RPBE on r²SCAN geometries predicts that Sn substituting for W in amorphous Ta40W35Si25 (mean across local environments, one per site) (remark: not checked against measurements; a learned potential made the glass; only 1 site gave a value; sites were chosen for an easy hop of the host's atom) has a binding energy to a neighbouring W vacancy (positive if they attract) of 0.14 eV, a barrier to hop into a neighbouring W vacancy of 0.90 eV and an activation energy of the vacancy hop relative to W's own (barrier difference less binding) of -1.82 eV. PBEsol on r²SCAN geometries predicts that Ti on W's site in amorphous W64B20N16 (mean over sites) (remark: not checked against measurements; a learned potential made the glass; sites were chosen for an easy hop of the host's atom) has a binding energy to a neighbouring W vacancy (positive if they attract) of 0.34 eV.